DFT results

According to HSE06, the La2NbO5 (101) surface (#87) (top layer O, then La, from the bulk band edges) has an ionization potential of 5.49 eV.